crystal; system; functional; remark; result
Al₂O₃-covered Si(001); "Si dangling bond (backed by two Si and one O) (charge 0; spin moment 1 μB; 0.6 Å into the Si from the interface; nearest its centre are Si at 0.0 Å, O at 1.7 Å and Si at 2.3 Å) in a stack"; PBEsol on HSE06 geometries; "atoms' shifts narrowly missed their lab check; one small model of the interface"; "initial-state Si 2p XPS shift produced by the defect at a single atomic site 0.0 Å from its center 0.29 eV; initial-state O 1s XPS shift produced by the defect at a single atomic site 1.7 Å from its center 0.10 eV; initial-state contribution to the defect-induced Si 2p binding-energy shift ΔE_B of an individual atom 2.3 Å from the defect center (algebraically lower of 2 distinct shifts at that distance) 0.07 eV; defect-induced ΔE_B(Si 2p) (initial state, one atom 2.3 Å from the defect center, higher of 2 distinct values there) 0.14 eV; initial-state Si 2p XPS shift produced by the defect at a single atomic site 3.2 Å from its center 0.02 eV; initial-state O 1s XPS shift produced by the defect at a single atomic site 3.2 Å from its center 0.04 eV"
nitrided SiO2 on Si0.75Ge0.25(110) strained to Si; "Si dangling bond (backed by two Si and one Ge) (charge 0; spin moment 1 μB; 1.0 Å into the Si0.75Ge0.25 from the interface; nearest its centre are Si at 0.0 Å, Si at 2.3 Å and Si at 2.3 Å) in a stack"; PBEsol on HSE06 geometries; "atoms' shifts narrowly missed their lab check; one small model of the interface"; initial-state Si 2p XPS shift produced by the defect at a single atomic site 4.3 Å from its center -0.02 eV
HfO2/nitrided SiO2 on Si(001); "Si dangling bond (backed by two Si and one O) with added F (charge 0; 0.2 Å into the amorphous SiO2 from the Si/SiO2 interface at the channel's upper face; nearest its centre are F at 0.8 Å, Si at 0.8 Å and O at 2.0 Å) in a stack"; PBEsol on HSE06 geometries; "atoms' shifts narrowly missed their lab check; one small model of the interface"; "average initial-state Si 2p BE shift due to the defect for 2 atoms 4.3 Å from its center 0.03 eV; initial-state O 1s XPS shift produced by the defect at a single atomic site 4.3 Å from its center -0.01 eV; initial-state Si 2p XPS shift produced by the defect at a single atomic site 4.5 Å from its center -0.04 eV"
SiO₂-covered Si(110); "interstitial H (charge -1; 1.3 Å into the amorphous SiO2 from the interface; nearest its centre are H at 0.0 Å, Si at 1.5 Å and H at 2.3 Å) in a stack"; PBEsol on HSE06 geometries; "atoms' shifts narrowly missed their lab check; one small model of the interface"; "initial-state Si 2p XPS shift produced by the defect at a single atomic site 1.5 Å from its center -0.65 eV; initial-state O 1s XPS shift produced by the defect at a single atomic site 2.8 Å from its center -0.13 eV; defect-induced initial-state O 1s binding-energy shift averaged over 2 atoms 2.9 Å from the defect center (lower-valued of 2 site types at that distance) -0.38 eV; defect-induced ΔE_B(O 1s) (initial state, one atom 2.9 Å from the defect center, higher of 2 distinct values there) -0.14 eV; initial-state Si 2p XPS shift produced by the defect at a single atomic site 2.9 Å from its center -0.38 eV; initial-state Si 2p XPS shift produced by the defect at a single atomic site 3.0 Å from its center -0.36 eV"
o-Hf₀.₅Zr₀.₅O₂(100)/a-SiO₂ heterostructure; "interstitial H (charge -1; 0.4 Å into the amorphous SiO2 from the interface; nearest its centre are H at 0.0 Å, Si at 1.6 Å and Zr at 2.1 Å) in a stack"; PBEsol on HSE06 geometries; "atoms' shifts narrowly missed their lab check; one small model of the interface; the alloy is an ordered stand-in"; initial-state Si 2p XPS shift produced by the defect at a single atomic site 1.6 Å from its center -0.43 eV
Si4O5N2 on Si(001); "regular Si-Si bond with added 2 H (charge 0; 1.0 Å into the Si from the interface; nearest its centre are Si at 0.7 Å, H at 0.8 Å and O at 2.0 Å) in a stack"; PBEsol on HSE06 geometries; "atoms' shifts narrowly missed their lab check; one small model of the interface; a bond of the stack has broken"; initial-state Si 2p XPS shift produced by the defect at a single atomic site 5.6 Å from its center -0.05 eV
4H-SiC/SiO₂ heterostructure formed on the polar faces; "Si dangling bond (backed by three O) with added Cl (charge 0; 5.0 Å into the amorphous SiO2 from the interface at the Si face (0001) of 4H-SiC; nearest its centre are Cl at 1.0 Å, Si at 1.0 Å and O at 2.1 Å) in a stack"; PBEsol on HSE06 geometries; "atoms' shifts narrowly missed their lab check; one small model of the interface"; "initial-state Si 2p XPS shift produced by the defect at a single atomic site 1.0 Å from its center 0.79 eV; initial-state O 1s XPS shift produced by the defect at a single atomic site 2.1 Å from its center 0.15 eV; initial-state O 1s XPS shift produced by the defect at a single atomic site 2.2 Å from its center 0.19 eV; initial-state O 1s XPS shift produced by the defect at a single atomic site 2.3 Å from its center 0.23 eV; initial-state O 1s XPS shift produced by the defect at a single atomic site 2.9 Å from its center -0.01 eV; initial-state O 1s XPS shift produced by the defect at a single atomic site 3.0 Å from its center -0.06 eV"
film of SiO₂ on (001) Si₀.₅Ge₀.₅ fully strained to Si; "Si dangling bond (backed by two Si and one Ge, a centre of the Pb family) (charge -1; 0.7 Å into the Si0.5Ge0.5 from the interface; nearest its centre are Si at 0.0 Å, Si at 2.3 Å and Si at 2.3 Å) in a stack"; PBEsol on HSE06 geometries; "atoms' shifts narrowly missed their lab check; one small model of the interface; the alloy is an ordered stand-in"; "initial-state Si 2p XPS shift produced by the defect at a single atomic site 0.0 Å from its center -0.97 eV; initial-state contribution to the defect-induced Si 2p binding-energy shift ΔE_B of an individual atom 2.3 Å from the defect center (algebraically lower of 2 distinct shifts at that distance) -0.56 eV; defect-induced ΔE_B(Si 2p) (initial state, one atom 2.3 Å from the defect center, higher of 2 distinct values there) -0.47 eV; initial-state Ge 2p XPS shift produced by the defect at a single atomic site 2.4 Å from its center -0.47 eV; initial-state O 1s XPS shift produced by the defect at a single atomic site 3.1 Å from its center -0.51 eV; initial-state contribution to the defect-induced O 1s binding-energy shift ΔE_B of an individual atom 3.5 Å from the defect center (algebraically lower of 2 distinct shifts at that distance) -0.50 eV"
slab of GaN with Si₃N₄-covered polar faces; "interstitial H (charge -1; 1.0 Å into the amorphous Si3N4 from the interface at the N face (000-1) of GaN; nearest its centre are H at 0.0 Å, Si at 1.5 Å and H at 2.2 Å) in a stack"; PBEsol on HSE06 geometries; "atoms' shifts narrowly missed their lab check; one small model of the interface"; "initial-state Si 2p XPS shift produced by the defect at a single atomic site 1.5 Å from its center -1.20 eV; initial-state contribution to the defect-induced N 1s binding-energy shift ΔE_B of an individual atom 2.3 Å from the defect center (algebraically lower of 2 distinct shifts at that distance) -1.59 eV; defect-induced ΔE_B(N 1s) (initial state, one atom 2.3 Å from the defect center, higher of 2 distinct values there) -1.08 eV; initial-state N 1s XPS shift produced by the defect at a single atomic site 2.6 Å from its center -0.35 eV; initial-state N 1s XPS shift produced by the defect at a single atomic site 2.7 Å from its center -0.55 eV; initial-state Ga 2p XPS shift produced by the defect at a single atomic site 2.8 Å from its center -0.44 eV"
pseudomorphic Si on Si0.75Ge0.25(001); "interstitial H (charge -1; 1.9 Å into the Si from the interface; nearest its centre are H at 0.0 Å, Si at 1.7 Å and Si at 2.5 Å) in a stack"; PBEsol on HSE06 geometries; "atoms' shifts narrowly missed their lab check; one small model of the interface"; "initial-state Si 2p XPS shift produced by the defect at a single atomic site 1.7 Å from its center -0.40 eV; average initial-state Si 2p BE shift due to the defect for 3 atoms 2.5 Å from its center -0.30 eV; average initial-state Si 2p BE shift due to the defect for 3 atoms 2.6 Å from its center -0.40 eV; average initial-state Si 2p BE shift due to the defect for 3 atoms 2.9 Å from its center -0.24 eV; initial-state Si 2p XPS shift produced by the defect at a single atomic site 4.2 Å from its center -0.48 eV; average initial-state Si 2p BE shift due to the defect for 5 atoms 4.4 Å from its center -0.22 eV"
Si₃N₄-covered Si(001); "N vacancy with added 2 F (charge 0; spin moment 1 μB; at the interface; nearest its centre are F at 1.2 Å, F at 1.2 Å and Si at 1.9 Å) in a stack"; PBEsol on HSE06 geometries; "atoms' shifts narrowly missed their lab check; one small model of the interface"; "initial-state Si 2p XPS shift produced by the defect at a single atomic site 3.9 Å from its center 0.13 eV; initial-state Si 2p XPS shift produced by the defect at a single atomic site 4.1 Å from its center 0.05 eV; initial-state N 1s XPS shift produced by the defect at a single atomic site 4.6 Å from its center 0.07 eV; initial-state Si 2p XPS shift produced by the defect at a single atomic site 4.8 Å from its center -0.03 eV"
slab of Al₀.₂₅Ga₀.₇₅N with Si₃N₄-covered polar faces; "Si dangling bond (backed by three N) (charge -1; 5.2 Å into the amorphous Si3N4 from the interface at the N face (000-1) of Al0.25Ga0.75N; nearest its centre are Si at 0.0 Å, N at 1.8 Å and N at 1.8 Å) in a stack"; PBEsol on HSE06 geometries; "atoms' shifts narrowly missed their lab check; one small model of the interface"; "initial-state Si 2p XPS shift produced by the defect at a single atomic site 0.0 Å from its center -1.24 eV; average initial-state N 1s BE shift due to the defect for 2 atoms 1.8 Å from its center -0.70 eV; initial-state N 1s XPS shift produced by the defect at a single atomic site 1.9 Å from its center -1.04 eV; initial-state Si 2p XPS shift produced by the defect at a single atomic site 2.5 Å from its center -0.61 eV; initial-state Si 2p XPS shift produced by the defect at a single atomic site 2.7 Å from its center -0.50 eV; initial-state Si 2p XPS shift produced by the defect at a single atomic site 2.9 Å from its center -0.56 eV"